DFT results

bare Cu(111), reaction Ru(EtCp)2 → C14H17Ru* + H* (by C-H scission; Ru(EtCp)2 = bis(ethylcyclopentadienyl)ruthenium) at a full inhibitor layer of 1,3-dimethylimidazol-2-ylidene (bound by IMe → C5H7N2* + ½ H2; 3.4 per nm²), less one molecule per cell,, 1.48 nm² cell / r2SCAN+rVV10 (remark: an unconfirmed saddle) / net Bader charge of the reacting Cu atom at the TS: 0.16 e / net Bader charge of the reacting C atom at the TS: -0.17 e / net Bader charge of the reacting H atom at the TS: -0.11 e